Calculated properties

Crystal	Symmetry	System	Theory	Remark	Result
β-Si3N4	#176	Hf incorporated on the Si sublattice, [defect] = 1×10²⁰ cm⁻³, q = -2, ignoring scattering from mobile carriers	HSE06 (partly with r2SCAN force constants) + T-matrix and Boltzmann transport	the same calculation in r2SCAN missed its lab check on dopants that give free carriers; this method makes the pure crystal's conductivity far too high	average phonon-defect scattering rate at 2 THz due to the mass difference only 5.9 ns⁻¹; average phonon-defect scattering rate at 3 THz due to the mass difference only 79 ns⁻¹; average phonon-defect scattering rate at 4 THz due to the mass difference only 350 ns⁻¹; average phonon-defect scattering rate at 6 THz due to the mass difference only 150 ns⁻¹; average phonon-defect scattering rate at 8 THz due to the mass difference only 84 ns⁻¹; average phonon-defect scattering rate at 12 THz due to the mass difference only 71 ns⁻¹
wurtzite AlN	-	Cr incorporated on the Al sublattice, charge state -1, 4 unpaired electrons, free-carrier scattering neglected, defect concentration 1 × 10²⁰ cm⁻³	PBEsol (partly with r2SCAN force constants) + T-matrix and Boltzmann transport	the same calculation in r2SCAN missed its lab check on dopants that give free carriers; leaves out scattering by the defect's spin or reorientation; sensitive to a small gap between the defect's levels	average phonon-defect scattering rate at 2 THz due to the mass difference only 0.13 ns⁻¹; average phonon-defect scattering rate at 3 THz due to the mass difference only 0.77 ns⁻¹; average phonon-defect scattering rate at 4 THz due to the mass difference only 3.3 ns⁻¹; average phonon-defect scattering rate at 6 THz due to the mass difference only 48 ns⁻¹; average phonon-defect scattering rate at 8 THz due to the mass difference only 42 ns⁻¹; average phonon-defect scattering rate at 12 THz due to the mass difference only 33 ns⁻¹
monoclinic Ga2O3	-	Sr incorporated on the Ga sublattice, octahedral Ga position, defect charge -1, N_defect = 1 x 10^20 cm^-3, carrier scattering of phonons omitted	r2SCAN + T-matrix and Boltzmann transport	this method missed its lab check on dopants that give free carriers; the longest shear waves are probably too slow	average phonon-defect scattering rate at 1 THz due to the mass difference only 0.0055 ns⁻¹
zinc-blende InAs	-	vanadium incorporated on the In sublattice, neutral defect with 2 unpaired electrons, concentration 1 × 10²⁰ cm⁻³	r2SCAN + T-matrix and Boltzmann transport	this method missed its lab check; leaves out scattering by the defect's spin or reorientation; the host's gap nearly or wholly closes in this functional	average phonon-defect scattering rate at 0.5 THz due to the mass difference only 0.019 ns⁻¹; average phonon-defect scattering rate at 1 THz due to the mass difference only 0.44 ns⁻¹; average phonon-defect scattering rate at 1.5 THz due to the mass difference only 5.6 ns⁻¹; average phonon-defect scattering rate at 2 THz due to the mass difference only 23 ns⁻¹
diamond-cubic Ge	#227	Co substitutional, neutral charge state, 1 unpaired electron, defect concentration 1 × 10²⁰ cm⁻³	HSE06 (partly with r2SCAN force constants) + T-matrix and Boltzmann transport	the same calculation in r2SCAN missed its lab check; leaves out scattering by the defect's spin or reorientation; from a small supercell, whose images affect the defect strongly	average phonon-defect scattering rate at 0.5 THz due to the mass difference only 0.00037 ns⁻¹; average phonon-defect scattering rate at 1 THz due to the mass difference only 0.0065 ns⁻¹; average phonon-defect scattering rate at 1.5 THz due to the mass difference only 0.043 ns⁻¹; average phonon-defect scattering rate at 2 THz due to the mass difference only 0.33 ns⁻¹; average phonon-defect scattering rate at 3 THz due to the mass difference only 1.4 ns⁻¹; average phonon-defect scattering rate at 4 THz due to the mass difference only 0.99 ns⁻¹
3C-SiC	-	Fe incorporated on the C sublattice, 1 × 10²⁰ defects per cm³ in the +3 charge state, 3 unpaired spins each, iron displaced to an interstitial-like position next to its vacated site, excluding scattering by free carriers	PBEsol (partly with r2SCAN force constants) + T-matrix and Boltzmann transport	the same calculation in r2SCAN missed its lab check on dopants that give free carriers; leaves out scattering by the defect's spin or reorientation; from a small supercell, whose images affect the defect strongly	average phonon-defect scattering rate at 2 THz due to the mass difference only 0.21 ns⁻¹; average phonon-defect scattering rate at 3 THz due to the mass difference only 1.3 ns⁻¹; average phonon-defect scattering rate at 4 THz due to the mass difference only 5.8 ns⁻¹; average phonon-defect scattering rate at 6 THz due to the mass difference only 82 ns⁻¹; average phonon-defect scattering rate at 8 THz due to the mass difference only 94 ns⁻¹; average phonon-defect scattering rate at 12 THz due to the mass difference only 48 ns⁻¹
wurtzite ZnO	#186	Cr incorporated on the Zn sublattice, charge state +1, 3 unpaired electrons, free-carrier scattering neglected, defect concentration 1 × 10²⁰ cm⁻³	PBEsol (partly with r2SCAN force constants) + T-matrix and Boltzmann transport	the same calculation in r2SCAN missed its lab check on dopants that give free carriers; leaves out scattering by the defect's spin or reorientation; the longest shear waves are probably too slow; the force constants are rough; sensitive to a small gap between the defect's levels	average phonon-defect scattering rate at 0.5 THz due to the mass difference only 0.00053 ns⁻¹; average phonon-defect scattering rate at 1 THz due to the mass difference only 0.0080 ns⁻¹
zinc-blende Ge0.5Si0.5	#216	Cr incorporated on the Ge sublattice, ordered configuration, -1 charge state, 3 unpaired spins, carrier scattering excluded, defect density 1e20 cm⁻³	r2SCAN + T-matrix and Boltzmann transport	this method missed its lab check on dopants that give free carriers; leaves out scattering by the defect's spin or reorientation; rough, as its electronic state depends on the k-points; the real, disordered material conducts heat much less well	average phonon-defect scattering rate at 0.5 THz due to the mass difference only 0.00078 ns⁻¹; average phonon-defect scattering rate at 1 THz due to the mass difference only 0.013 ns⁻¹; average phonon-defect scattering rate at 1.5 THz due to the mass difference only 0.073 ns⁻¹; average phonon-defect scattering rate at 2 THz due to the mass difference only 0.29 ns⁻¹; average phonon-defect scattering rate at 3 THz due to the mass difference only 3.7 ns⁻¹; average phonon-defect scattering rate at 4 THz due to the mass difference only 10 ns⁻¹
rock-salt MgO	-	Sb incorporated on the Mg sublattice, [defect] = 1×10²⁰ cm⁻³, q = -1, ignoring scattering from mobile carriers	r2SCAN + T-matrix and Boltzmann transport	this method missed its lab check on dopants that give free carriers	average phonon-defect scattering rate at 2 THz due to the mass difference only 2.4 ns⁻¹; average phonon-defect scattering rate at 3 THz due to the mass difference only 32 ns⁻¹; average phonon-defect scattering rate at 4 THz due to the mass difference only 400 ns⁻¹; average phonon-defect scattering rate at 6 THz due to the mass difference only 68 ns⁻¹; average phonon-defect scattering rate at 8 THz due to the mass difference only 29 ns⁻¹; average phonon-defect scattering rate at 12 THz due to the mass difference only 21 ns⁻¹
C	#227	Ir substitutional, [defect] = 1×10²⁰ cm⁻³, q = -1, ignoring scattering from mobile carriers	PBEsol (partly with r2SCAN force constants) + T-matrix and Boltzmann transport	the same calculation in r2SCAN missed its lab check on dopants that give free carriers; from a small supercell, whose images affect the defect strongly; the force constants are rough	average phonon-defect scattering rate at 4 THz due to the mass difference only 35 ns⁻¹; average phonon-defect scattering rate at 6 THz due to the mass difference only 1500 ns⁻¹; average phonon-defect scattering rate at 8 THz due to the mass difference only 190 ns⁻¹; average phonon-defect scattering rate at 12 THz due to the mass difference only 70 ns⁻¹; average phonon-defect scattering rate at 16 THz due to the mass difference only 54 ns⁻¹; average phonon-defect scattering rate at 24 THz due to the mass difference only 80 ns⁻¹
ZnTe	#216	Sb incorporated on the Te sublattice, [defect] = 1×10²⁰ cm⁻³, q = -1, ignoring scattering from mobile carriers	HSE06 (partly with r2SCAN force constants) + T-matrix and Boltzmann transport	the same calculation in r2SCAN missed its lab check on dopants that give free carriers; the change in the bonds probably reaches beyond the atoms calculated	average phonon-defect scattering rate at 0.5 THz due to the mass difference only 0.00020 ns⁻¹; average phonon-defect scattering rate at 1 THz due to the mass difference only 0.0047 ns⁻¹; average phonon-defect scattering rate at 1.5 THz due to the mass difference only 0.055 ns⁻¹; average phonon-defect scattering rate at 2 THz due to the mass difference only 0.075 ns⁻¹
ZB InP	-	C incorporated on the In sublattice, q = -1, C relaxed off-site, no electron–phonon scattering, defect density 1e20 cm⁻³	PBEsol (partly with r2SCAN force constants) + T-matrix and Boltzmann transport	the same calculation in r2SCAN missed its lab check on dopants that give free carriers; rough, as its electronic state depends on the k-points; the force constants are rough	average phonon-defect scattering rate at 0.5 THz due to the mass difference only 0.045 ns⁻¹; average phonon-defect scattering rate at 1 THz due to the mass difference only 0.80 ns⁻¹; average phonon-defect scattering rate at 1.5 THz due to the mass difference only 5.5 ns⁻¹; average phonon-defect scattering rate at 2 THz due to the mass difference only 27 ns⁻¹; average phonon-defect scattering rate at 3 THz due to the mass difference only 210 ns⁻¹
ZnInGaO4	#160	Fe incorporated on the In sublattice, ordered configuration, +2 charge state, 3 unpaired spins, carrier scattering excluded, defect density 1e20 cm⁻³	PBEsol (partly with r2SCAN force constants) + T-matrix and Boltzmann transport	the same calculation in r2SCAN missed its lab check on dopants that give free carriers; leaves out scattering by the defect's spin or reorientation; the change in the bonds probably reaches beyond the atoms calculated; the real, disordered material conducts heat much less well	average phonon-defect scattering rate at 3 THz due to the mass difference only 10 ns⁻¹